Simulation summary

Q: What does r²SCAN give for tetragonal Pd6BiSb in P4/mmm, no. 123?
A: The hyperbolic bandwidth is 0.00 eV and the ⟨ε_2^inter⟩ (800–2500 nm) is 23.

Q: What does r²SCAN give for tetragonal Pd in I4/mmm, no. 139?
A: The hyperbolic bandwidth is 0.00 eV and the ⟨ε_2^inter⟩ (800–2500 nm) is 31.

Q: What does r²SCAN give for tetragonal Zr2Nb2Pt in I4/mmm, no. 139?
A: The hyperbolic bandwidth is 0.00 eV and the ⟨ε_2^inter⟩ (800–2500 nm) is 51.

Q: What does r²SCAN give for orthorhombic TiGe in Cmcm, no. 63?
A: The hyperbolic bandwidth is 0.00 eV and the ⟨ε_2^inter⟩ (800–2500 nm) is 35.

Task: estimate the r²SCAN result for orthorhombic Sr2Pd4Si3 in Cmce, no. 64.
Answer: hyperbolic bandwidth 0.00 eV and ⟨ε_2^inter⟩ (800–2500 nm) 35

Q: What does r²SCAN give for hexagonal ScCo2 in P63/mmc, no. 194?
A: The hyperbolic bandwidth is 0.00 eV and the ⟨ε_2^inter⟩ (800–2500 nm) is 47.

Task: estimate the r²SCAN result for hexagonal SrAg2In in P63/mmc, no. 194.
Answer: hyperbolic bandwidth 0.00 eV and ⟨ε_2^inter⟩ (800–2500 nm) 22

Task: estimate the r²SCAN result for hexagonal Zr5GeSb3 in P63/mcm, no. 193.
Answer: hyperbolic bandwidth 0.00 eV and ⟨ε_2^inter⟩ (800–2500 nm) 43

Task: estimate the r²SCAN result for monoclinic Ca3Au7Ga4 in C2/m, no. 12.
Answer: hyperbolic bandwidth 0.00 eV and ⟨ε_2^inter⟩ (800–2500 nm) 45

Task: estimate the r²SCAN result for monoclinic ordered AuIn0.5Ga0.5 in C2/m, no. 12.
Answer: hyperbolic bandwidth 0.00 eV and ⟨ε_2^inter⟩ (800–2500 nm) 42

Task: estimate the r²SCAN result for tetragonal Sr2RhPt3Sn4 in P-4m2, no. 115.
Answer: hyperbolic bandwidth 0.00 eV and ⟨ε_2^inter⟩ (800–2500 nm) 37

Q: What does r²SCAN give for Ba2Pd3ZnGa4 in P-4m2?
A: The hyperbolic bandwidth is 0.00 eV and the ⟨ε_2^inter⟩ (800–2500 nm) is 39.

Q: What does r²SCAN give for hexagonal Mn2Fe in P-62m, no. 189?
A: The hyperbolic bandwidth is 0.00 eV and the ⟨ε_2^inter⟩ (800–2500 nm) is 23.

Task: estimate the r²SCAN result for hexagonal Zr3Pd2In3 in P-62m, no. 189.
Answer: hyperbolic bandwidth 0.00 eV and ⟨ε_2^inter⟩ (800–2500 nm) 36

Task: estimate the r²SCAN result for monoclinic Ca2Pd2Si in C2/c, no. 15.
Answer: hyperbolic bandwidth 0.00 eV and ⟨ε_2^inter⟩ (800–2500 nm) 25

Task: estimate the r²SCAN result for monoclinic Sr4Rh2Ga3 in C2/m, no. 12.
Answer: hyperbolic bandwidth 0.00 eV and ⟨ε_2^inter⟩ (800–2500 nm) 30

Task: estimate the r²SCAN result for La3NiSn in P63/mmc.
Answer: hyperbolic bandwidth 0.00 eV and ⟨ε_2^inter⟩ (800–2500 nm) 36

Q: What does r²SCAN+rVV10 give for La8As3NSe4 in R-3m?
A: The hyperbolic bandwidth is 0.00 eV and the ⟨ε_2^inter⟩ (800–2500 nm) is 6.9.

Task: estimate the r²SCAN result for tetragonal Ca2Ir4GeP3 in P-4m2, no. 115.
Answer: hyperbolic bandwidth 0.14 eV and ⟨ε_2^inter⟩ (800–2500 nm) 36

Q: What does r²SCAN give for hexagonal LaNi2Au3 in P6/mmm, no. 191?
A: The hyperbolic bandwidth is 0.00 eV and the ⟨ε_2^inter⟩ (800–2500 nm) is 62.

Q: What does r²SCAN give for tetragonal Ti2WPt in P4/mmm, no. 123?
A: The hyperbolic bandwidth is 0.00 eV and the ⟨ε_2^inter⟩ (800–2500 nm) is 42.

Q: What does r²SCAN give for orthorhombic Sc6Ir5Cu in Cmmm, no. 65?
A: The hyperbolic bandwidth is 0.00 eV and the ⟨ε_2^inter⟩ (800–2500 nm) is 53.

Task: estimate the r²SCAN result for hexagonal Ni2SnSb in P-6m2, no. 187.
Answer: hyperbolic bandwidth 0.00 eV and ⟨ε_2^inter⟩ (800–2500 nm) 23

Task: estimate the r²SCAN result for orthorhombic Ca3Zn2Sn in Cmmm, no. 65.
Answer: hyperbolic bandwidth 0.00 eV and ⟨ε_2^inter⟩ (800–2500 nm) 17